Computed values

According to r²SCAN+rVV10, fluorinated bixbyite In2O3(111) with 3.4 μ-F per nm², after each of 2.3 O per nm² was exchanged for 2 F (surface unit cell of 1.78 nm²) (remark: a rebuilt layer, which a real surface needn't reach; from a provisional projection) has a mean F-In ICOHP for added F bonded to 2 In of -3.23 eV and a mean F-In bond order (ICOBI) for added F bonded to 2 In of 0.33.